## Mn-Tl-Sn compound MnTlSn (I4mm, No. 107)
PBEsol results
min. optical phonon freq. at Γ (imag. as negative): 46.72 1/cm

## Ca-Mg-Zn-Al compound CaMgZnAl (F-43m, No. 216), at 1.5 GPa
r²SCAN results
min. optical phonon freq. at Γ (imag. as negative): 120.8 1/cm

## K2S2O5 (P2_1/m, No. 11), biaxially strained by -0.75% in the (001) plane
PET-MAD-S 1.6+D3(BJ) (machine-learned potential) results
min. optical phonon freq. at Γ (imag. as negative): 55.90 1/cm

## zirconium rhodium zinc germanide (Zr3RhZn3Ge2) (P-62m, No. 189)
PBEsol results
min. optical phonon freq. at Γ (imag. as negative): 116.2 1/cm
ab-plane electron-phonon resistivity at 300 K: 38.25 μΩ cm
phonon-limited resistivity along the c axis at 300 K: 33.34 μΩ cm
electron-phonon mass enhancement parameter λ: 0.271
average distance an electron travels between collisions at 300 K: 7.359 nm

## L12 Ni3Fe (Pm-3m), -3% uniaxial strain along [110]
HSE06 results
min. optical phonon freq. at Γ (imag. as negative): 211.1 1/cm

## In3PAs2 (P6_3mc, No. 186)
GFN1-xTB (tight binding) results
min. optical phonon freq. at Γ (imag. as negative): 18.54 1/cm

## Ba2Zn2SiSn (P-6m2, No. 187)
MACE-MPA-0 (machine-learned potential) results
min. optical phonon freq. at Γ (imag. as negative): 57.17 1/cm

## Au-Ag-Pb compound AuAgPb4 (P4/mmm, No. 123)
PET-OMAD-S (machine-learned potential) results
min. optical phonon freq. at Γ (imag. as negative): 38.85 1/cm

## rubidium copper sulfide (RbCu3S2) (C2/m, No. 12)
r²SCAN results
min. optical phonon freq. at Γ (imag. as negative): 43.63 1/cm

## strontium magnesium oxide (SrMgO2) (P4/nmm, No. 129)
MACE-MPA-0 (machine-learned potential) results
min. optical phonon freq. at Γ (imag. as negative): 55.22 1/cm

## La-Au-Ga compound La3AuGa2 (P4/mmm, No. 123)
optPBE-vdW results
min. optical phonon freq. at Γ (imag. as negative): 47.17 1/cm

## barium silver gallium germanide (BaAg2GaGe) (I4mm, No. 107)
r²SCAN results
min. optical phonon freq. at Γ (imag. as negative): 43.03 1/cm

## Li3CrMo2O6 (C2/m)
r²SCAN results
remark: not the ground state; doubtful
min. optical phonon freq. at Γ (imag. as negative): -811.8 1/cm

## C40 VSi2, +2.4% [11-20] uniaxial strain
HSE06 results
min. optical phonon freq. at Γ (imag. as negative): 164.7 1/cm

## lithium scandium yttrium selenide (Li2ScYSe4) (P2/m, No. 10)
PET-MAD-S 1.6 (machine-learned potential) results
min. optical phonon freq. at Γ (imag. as negative): 69.75 1/cm

## AgZn2InO4 (I-42m), -2% uniaxial strain along [110]
PET-MAD-S 1.6 (machine-learned potential) results
min. optical phonon freq. at Γ (imag. as negative): 50.07 1/cm